Calculated properties

| Compound | Symmetry | Case | Functional | Remark | Result |
|---|---|---|---|---|---|
| In0.5Ga0.5P(001)-(2×2):H | - | gain peak (mostly the symmetric C-H stretch of CH3 bonded to Zn) in the infrared difference spectrum (after less before, reacting groups only, field normal to the surface, 20 cm-1 line width) of the step Zn(CH3)2(g) + H* → ZnCH3* + CH4(g) (at a surface P atom; with one H on each dimer), 1.3 nm² cell | r2SCAN+rVV10 | not checked against measurements; the product may have lower forms | infrared intensity gained (per cell, as that of one line of the same height) 8.9 km/mol |
| gas-phase dissociative electron attachment e⁻ + MnCp(CO)(OH2) → Mn(CO)(OH2)⁻ (as loosely held pieces) + Cp | - | - | B2GP-PLYP-D3(BJ)//ωB97X-D3(BJ) | not checked against measurements; a ground state's spin is unsure; spin-contaminated | thermochemical threshold energy at 0 K 2.62 eV |
| pristine monoclinic HfO2(001) | - | O atom (bonded to C, and to 2 Hf of the surface) of intact adsorbed hexafluoroacetylacetone (enol), coverage 0.95 per nm² | r2SCAN ΔSCF on r2SCAN+rVV10 geometries | not checked against measurements; the surface is metastable, as it has a lower form; at best metastable, as a reacted form is lower; a bond of the surface opens | core-level O 1s binding-energy shift (relative to O bonded to C in gaseous Hhfac) -0.94 eV; initial-state part of the O 1s shift (relative to O bonded to C in gaseous Hhfac) 0.29 eV; final-state (screening) part of the O 1s shift (relative to O bonded to C in gaseous Hhfac) -1.23 eV |
| Cr at the Cu/TiN coincidence phase boundary with (111) planes facing each other and Ti-terminated TiN | - | one solute atom per 0.66 nm², matched at 4:3 surface cells, rotated by 30°, TiN strained by -2.4% and -2.4% | r2SCAN | not checked against measurements; an idealized interface, with no sites tried inside the TiN; the conductor would break within itself first | free-surface segregation energy from a substitutional site in bulk Cu (negative if bound) (solute on the TiN fracture surface) -0.08 eV |
| AlN | - | V_N–Hf_Al pair, net spin 2 μB at charge 0 and 1 μB at charge -1 | r2SCAN | such energies were too low in their lab check | vertical emission energy if radiative (electron capture at charge 0) 0.49 eV; vertical photoionization energy (electron release from charge -1) 1.84 eV; vertical emission energy if radiative (hole capture at charge -1) 3.07 eV; vertical photoionization energy (hole release from charge 0) 4.42 eV |
| Si dangling bond (backed by two O and one Si) with added Br near the interface of SiO2 on Si(110) | - | 1.4 Å into the amorphous SiO2 from interface 1 | HSE06 | one site in one model; shallow levels aren't counted; a lower structure may be missing | stable charge across the gap of Si 0.00 e |
| an Al vacancy near the interface of Si3N4 on the polar faces of Al0.25Ga0.75N | - | 1.4 Å into the Al0.25Ga0.75N from interface 2, the N face, (000-1), of Al0.25Ga0.75N against Si3N4, at a site bonded to 4 N | r2SCAN | one site in one model; a metastable level in HSE06; includes a wider rearrangement of the stack; a broken-symmetry spin state; the same calculation in HSE06 missed its lab check | transition level above valence band of Al0.25Ga0.75N (+1/0) 1.35 eV; transition level above valence band of Al0.25Ga0.75N (0/-1) 1.28 eV |
| short-circuited Ag(001)/PbZr0.5Ti0.5O3(001)/Ag(001) capacitor with a tetragonal P4mm film | - | 16 cation planes thick, ending in (Zr,Ti)O2 below and PbO above, ordered alloy, fcc Ag strained to fit the film, single domain, polarized toward the top interface, at the interface that the polarization points away from | r2SCAN+rVV10 | not checked against measurements | distance from the film's outermost cations to the electrode's first plane 2.58 Å; buckling of the electrode's first plane 0.00 Å; Bader charge of the nearer half of the electrode 2.28 e/nm²; mean Bader charge of the film's outermost O -1.22 e; greatest height of the film's O beyond its outermost cations 0.38 Å |
| V_As+H near the interface of Al2O3 and As-terminated GaAs(001) | - | 0.7 Å into the GaAs from interface 1, the upper As-terminated (001) face of GaAs against Al2O3 | TASK | one site in one model; shallow levels aren't counted; a stable charge may be missing; its depth differs with its charge | stable charge with the Fermi level at the VBM of GaAs 0.00 e; stable charge with the Fermi level at the CBM of GaAs -1 e |
| alpha-AlF3 | R-3c | interstitial Ag | DD-RSH-CAM | a lower state may be missing; the guest may have taken a host atom's site; less sure for a partly filled d or f shell; a charge may not be stable; the host's gap may be too wide; this method missed its lab check | transition level above valence band (0/-1) 12.85 eV; transition level below conduction band (0/-1) 2.68 eV |
| Si adatom on Ni/Si-terminated δ-Ni2Si(101) | - | ideal cut, lowest-energy termination | RPBE + transition-state theory with r2SCAN vibrations | the same calculation in r2SCAN missed its lab check on pure metals' adatoms; a lower path may exist | log10 of the defect's own diffusion coefficient in cm²/s at 300 °C (across [010]) -11.0; log10 of the surface mass-transport diffusivity δD in cm³/s at 100 °C (across [010], stoichiometric crystal) -29.4; log10 of the surface mass-transport diffusivity δD in cm³/s at 300 °C (across [010], stoichiometric crystal) -22.2; log10 of the surface mass-transport diffusivity δD in cm³/s at 400 °C (across [010], stoichiometric crystal) -20.2 |
| GaN | P6_3mc | O_i at the ⟨c⟩ screw threading dislocation core, Burgers vector [0001], line along [0001], lowest core structure found, one defect per 10.4 Å of line | HSE06 on r2SCAN geometries | the same calculation in r2SCAN missed its lab check in Si; the core shifts or is rebuilt, so it depends on the defects' spacing | binding energy to the dislocation (positive if they attract, Fermi level at mid-gap, charge +2 at the core and 0 in the bulk) 4.01 eV; binding energy to the dislocation (positive if they attract, charge +2) 4.22 eV; binding energy to the dislocation (positive if they attract, charge 0) 3.78 eV; binding energy to the dislocation (positive if they attract, charge -2) 3.48 eV |
| NbAs | I4_1md | unsupported (100) film with a thickness of 0.69 nm, made, 4 atomic layers, with 2.4 N atoms/nm² adsorbed in an ordered layer on the top face, 300 K, current along [001] | RPBE on rescaled r2SCAN geometries | not checked against measurements; functionals differ widely on its moments | ballistic conductance per width (Fermi level shifted by -0.2 eV) 1.25 G₀/nm; ballistic conductance per width (Fermi level shifted by -0.1 eV) 0.974 G₀/nm; ballistic conductance per width (Fermi level shifted by +0.1 eV) 0.796 G₀/nm; ballistic conductance per width (Fermi level shifted by +0.2 eV) 1.27 G₀/nm |
| Pd | Fm-3m | He_i center, another low site, He next to 3 Pd, 1.42 Å from the nearest ideal Pd site | r2SCAN | run without spin, though r2SCAN would give the crystal moments | vibrational energy ħω of He in the fixed host (lowest of three modes) 33 meV; vibrational energy ħω of He in the fixed host (middle of three modes) 41 meV; vibrational energy ħω of He in the fixed host (highest of three modes) 107 meV |
| crystalline Si3Ge (P-4m2) with 1.9×10²⁰ cm⁻³ of Sb impurities at 0.521% Si-site occupancy | - | ordered alloy, periodic array of neutral dopants, site beside 2 Si and 2 Ge, at the undoped r2SCAN lattice, site symmetry mm2, no spin-orbit coupling | TASK on r2SCAN geometries | the same calculation in HSE06 missed its lab check; another form is close in energy, and other methods may prefer it | computed change in the band gap (undoped host with as many electrons in jellium) -0.008 eV |
| non-crystalline InGaZnO4 | - | reaction Zn-O + H2 → Zn-H + H-O of one molecule with one Zn-O bond, at one 2.06 Å bond picked as typical, with the attacked Zn bonded to 5 O, and the leaving O to 2 Zn and 2 In at angles of 84°, 115° and 138° to the bond | r2SCAN+rVV10 | this method missed its lab check on reaction energies; a learned potential made the glass; other bonds change too; the search is unsure in glasses with a metal; reducing the cations instead may be far more favourable | free energy of reaction (each gas at 1 bar, 25 °C) 1.67 eV; free energy of reaction (each gas at 1 bar, 400 °C) 2.18 eV; free energy of reaction (each gas at 1 bar, 900 °C) 2.87 eV |
| monolayer of SnS-type Si2STe whose upper sublayer holds Si and S and whose lower sublayer holds Si and Te | - | in a form with the polar displacement turned along the zigzag axis, on the polar form's lattice | LDA | not checked against measurements; the gap closes away from the polar form, so it's sensitive to the k-mesh; the gap closes, so it's sensitive to the k-mesh | energy relative to the polar form 132.91 meV per 4-atom cell |
| ZrAl3 | I4/mmm | unsupported (110) film with a thickness of 1.27 nm, made, D023 structure, 9 atomic layers, both faces Al-terminated, 300 K, current along [1-10] | PBEsol + non-self-consistent spin-orbit coupling on rescaled r2SCAN geometries | not checked against measurements | ballistic conductance per width 3.96 G₀/nm; ballistic conductance per cross-sectional area 0.242 ×10¹⁵ S/m²; ratio to the bulk's ballistic conductance per area 0.556; ratio to the bulk's conductivity (at the same constant relaxation time) 0.309 |
| Ge on Ga's site with added H near the interface of Al2O3 on GaN(0001) | - | 3.5 Å into the GaN from interface 1, the Ga face, (0001), of GaN against Al2O3 | HSE06 | one site in one model; the passivant doesn't stay bonded at the defect; its depth differs with its charge | net spin moment (charge state +2) 0.00 μB |
| cubic Y2O3 | Ia-3 | N_O–Ca_Y pair, charge +1, spin 1/2, on the Y site with 6 O at a mean 2.28 Å, about C1 symmetry, nucleus: Y with 5 O at 2.21 to 2.33 Å and 1 N at 2.61 Å, 2.61 Å from the atom with the most spin | r2SCAN on HSE06 geometries | the isotropic part lacks core polarization | isotropic ⁸⁹Y hyperfine coupling a -9.58 MHz; axial ⁸⁹Y hyperfine coupling b (A∥ = a + 2b) -2.43 MHz |
| activated complex in the gas-phase protolytic reaction between WH3F3 and H2 that yields WH4F2 and HF | - | singlet path | ωB97X-D3(BJ) | - | W-F distance (breaking bond) 2.25 Å; W-F Mayer bond order (breaking bond) 0.31; H-H distance (breaking bond) 1.16 Å; H-H Mayer bond order (breaking bond) 0.32; W-H distance (forming bond) 1.92 Å; W-H Mayer bond order (forming bond) 0.53 |
| Mo | Im-3m | ordered alloy with Pd on 1 of 16 Mo sites, neutral Mo15Pd cell of symmetry Pm-3m, in tension along [100], other stresses relaxed | r2SCAN | - | transverse strain (perpendicular to the load and to [010], at 12.5% tensile strain) -3.8 %; transverse strain (perpendicular to the load and to [010], at 15% tensile strain) -4.8 % |
| amorphous indium gallium zinc oxide with an atomic ratio of In:Ga:Zn = 1:4:1 | - | O atom (bonded to 3 Ga; 2.73 Å from the defect) at an O vacancy (charge +2; the missing O was bonded to 1 In and 3 Ga; nearest metals Ga at 2.1 Å, Ga at 2.2 Å, Ga at 2.3 Å, In at 2.5 Å and Ga at 3.1 Å) | LAK on r2SCAN geometries | such values missed their lab check; a learned potential made the glass; includes a lasting rearrangement of the glass | quadrupole coupling C_Q of ¹⁷O 6.29 MHz |
| surface reaction Ti(CH3)Cl3* → Ti(CH2)Cl3* + H* on aluminum-terminated Al3Ti(110) precovered with 5.7 C2H5/nm² | - | 1.4 nm² cell | harmonic transition-state theory on RPBE//rev-vdW-DF2 | the layer rearranges into a higher form than its reference, and a lower one may exist; a lower path may have been missed; may be too fast, as any rise to the separated fragments isn't counted | log10 of the reaction probability per collision from the gas (300 °C, if the layer doesn't block it) -35.0 |
| gaseous Ru(tBu-dad) | - | name: (1,4-di-tert-butyl-1,4-diazabutadiene)ruthenium | binary-encounter-Bethe (BEB) theory on G0W0 levels//ωB97X-D3(BJ) | not checked against measurements; a ground state's spin is unsure | peak total electron-impact ionization cross section 43.2 Å²; electron energy at the peak of the ionization cross section 70 eV |
| the reaction ScBr3(g) + 5/6 Si3H8(g) → ScSi(s) + 3/2 SiBr2(g) + 10/3 H2(g) | - | - | ωB97M-V with measured sublimation enthalpies and rev-vdW-DF2's formation energy of the solid | this method missed its lab check | reaction enthalpy at 298 K 1.79 eV |
| ordered Hf0.5Zr0.5O2 | Pc | W_Hf–Si_Hf pair, polar orthorhombic phase, Hf and Zr in alternate (001) planes, charge 0, spin 1, about C1 symmetry, nucleus: Hf with 7 O at 2.03 to 2.30 Å, 3.74 Å from the atom with the most spin | HSE06 | hardly checked against measurements for such a metal; the isotropic part lacks core polarization | principal ¹⁷⁷Hf hyperfine value (smallest in size) 2.84 MHz; principal ¹⁷⁷Hf hyperfine value (middle in size) 3.22 MHz; principal ¹⁷⁷Hf hyperfine value (largest in size) 3.86 MHz |
| reaction WO2Cl2(g) + H2O(g) → W(s) + 3/2 O2(g) + 2 HCl(g) | - | - | ωB97M(2) with measured sublimation enthalpies | the same calculation in ωB97M-V missed its lab check | reaction enthalpy at 298 K 8.16 eV |
| diamond (C) | - | V_C–Be_C pair, charge -1, spin 1/2, about Cs symmetry, nucleus: C with 3 C at 1.51 to 1.53 Å, 2.69 Å from the atom with the most spin, mean of 2 alike | DD-PBE0 on HSE06 geometries | - | isotropic ¹³C hyperfine coupling a 80.3 MHz; axial ¹³C hyperfine coupling b (A∥ = a + 2b) 15.5 MHz; net spin on the atom (in its Voronoi cell) 0.142 electrons |
| reactant complex of the gas-phase ligand exchange NiCp(NO) + AlH3 → NiH(NO) + AlH2Cp | - | singlet | ωB97X-D3(BJ) | spin-contaminated | Ni-C distance (bond that the reaction breaks) 2.13 Å; Ni-C Mayer bond order (bond that the reaction breaks) 1.86; Al-H distance (bond that the reaction breaks) 1.59 Å; Al-H Mayer bond order (bond that the reaction breaks) 0.94; Ni-H distance (bond that the reaction forms) 3.22 Å; Ni-H Mayer bond order (bond that the reaction forms) 0.00 |
| Al(CH3)3 on Al-terminated θ-CuAl2(001) with 6.8 preadsorbed I atoms per nm² | - | 1.46 nm² cell | RPBE//rev-vdW-DF2 | the same calculation in rev-vdW-DF2 missed its lab check on clean surfaces; the surface itself rearranges; it binds differently on the clean surface | change in adsorption energy from the clean surface (positive if weaker) 0.35 eV |
| ZnO | - | Pt_Zn center, charge -1, 1 unpaired electron, Pt relaxed off the site | PBEsol | - | on-site force constant of Pt (softest direction) 6.5 eV/Å²; on-site force constant of Pt (intermediate direction) 8.4 eV/Å²; on-site force constant of Pt (stiffest direction) 21.6 eV/Å² |